| Crystal | System | Method | Remark | Result |
|---|---|---|---|---|
| interstitial H near the interface of Al2O3 on cation-terminated In0.5Ga0.5As(001) | 0.4 Å into the amorphous Al2O3 from interface 1, the upper cation-terminated (001) face of In0.5Ga0.5As against Al2O3, bonded to 1 O at charge +1, bonded to 1 In at charge -1 | DFT-HSE06 | one site in one model; the H stays a proton, with its electrons on the stack's own atoms; a charge may be bound only by the small cell; this method missed its lab check | isotropic In-115 hyperfine coupling of the atom with the most spin (charge state 0) 5453.0 MHz |
| V_O with added H near the a-HfO₂/a-InGaZnO₄ interface | 2.0 Å into the a-InGaZnO₄ from interface 2 | DFT-HSE06 | one site in one model; the passivant doesn't stay bonded at the defect; its depth differs with its charge; this method missed its lab check | isotropic In-115 hyperfine coupling of the atom with the most spin (charge state +2) 5020.3 MHz |